Simulation summary

Si0.5Ge0.5(100)-(2×1), with one H on each dimer atom, O atom (in C4H12HfO4; bonded to C and Hf, and to Si of the surface) of reacted Hf(OMe)4 (inserted into a surface Ge-Si bond), coverage 0.82 per nm² by PBEsol ΔSCF on r2SCAN+rVV10 geometries (remark: not checked against measurements; one random arrangement of the alloy; other products may be lower) → O 1s core-level shift (CLS) from the O with bonded neighbors C and Hf in an isolated Hf(OMe)4 molecule 0.67 eV
a-InGaZnO4 at a low density of 4.75 g/cm³, O atom (bonded to 2 In, 1 Ga and 1 Zn; 3.43 Å from the defect) at an O vacancy holding one H (charge -1; as H on metal; the missing O was bonded to 3 In; nearest metals In at 1.6 Å, In at 1.9 Å, In at 2.1 Å, Zn at 3.0 Å and Zn at 3.3 Å) by HSE06 on r2SCAN geometries (remark: such values missed their lab check; a learned potential made the glass; it may ionize in a larger cell; metals trap two of the electrons, and in HSE06 such forms are almost never as stable as charge +1) → nuclear quadrupole coupling constant C_Q of ¹⁷O -2.65 MHz
gaseous Ti(NH2), name: amidotitanium by ωB97M-V//ωB97X-D3(BJ) → contribution of titanium 4s atomic orbitals to the molecular orbital that loses an electron on vertical ionization 82 %, contribution of titanium 3d atomic orbitals to the molecular orbital that loses an electron on vertical ionization 10 %, proportion of the orbital vacated on vertical ionisation lying outside the occupied shells of the free atoms 7 %, √⟨r²⟩ of the orbital emptied upon vertical ionization 2.0 Å
C2(ads) → 2 C(ads) on Mo(111) by harmonic transition-state theory on rev-vdW-DF2 (remark: this method missed its lab check on barriers) → log10 of the forward rate coefficient in s⁻¹ at 200 °C -8.8, log10 of the forward rate coefficient in s⁻¹ at 300 °C -5.0, log10 of the forward rate coefficient in s⁻¹ at 400 °C -2.3, common logarithm of the rate constant of the back reaction in s⁻¹ per site, at 300 °C and unit coverages 1.6